MgCdZnO3 [P3m1, trigonal] was studied in DFT-PBEsol, where its density ρ equals 6.481 g/cm^3, its mean nearest-neighbor separation equals 2.166 Å, its unit-cell parameter a equals 3.099 Å, its c-axis length equals 7.704 Å and its average distance from the O site to its 6 nearest neighbors equals 2.206 Å.
Within rev-vdW-DF2, WMoSe4 [P-3m1, trigonal] (+1.5% equibiaxial strain in (0001)) is found to have an E(ε) − E(0) of 5.891 meV atom⁻¹ and an average of the two in-plane principal stresses (tension taken as positive) of 3.097 GPa.
Within DFT-PBE, Co2NiSi6 [P-3m1, trigonal] (-1.5% equibiaxial strain in (0001)) is found to have a density of states N(E) averaged over approximately EF ± 0.2 eV of 0.214 states/eV per atom.
LuAuPF [R3m, rhombohedral] was studied in PET-MAD-S 1.6 (machine-learned potential), where its polycrystalline shear modulus in the Voigt-Reuss-Hill approximation equals 46.84 GPa, its Hill-averaged Young's modulus equals 127.4 GPa, its elastic modulus C11 equals 269.1 GPa, its elastic modulus C12 equals 178.9 GPa, its elastic modulus C13 equals 68.46 GPa and its elastic modulus C33 equals 229.6 GPa.